Sn5Si6Ge (P1, triclinic)
functional: mBEEF
remark: doubtful: it includes the strain energy of another functional's geometry
ΔE_mix vs. P21 SiGe and P21 SnSi: -4.820 meV atom⁻¹

Sn2Si3Ge (P2_1, monoclinic)
functional: r2SCAN
remark: doubtful: it includes the strain energy of another functional's geometry
ΔE_mix vs. P21 SiGe and P21 SnSi: -28.60 meV atom⁻¹

SnSi6Ge5 (P1, triclinic)
functional: mBEEF
remark: doubtful: it includes the strain energy of another functional's geometry
ΔE_mix vs. P21 SiGe and P21 SnSi: 16.70 meV atom⁻¹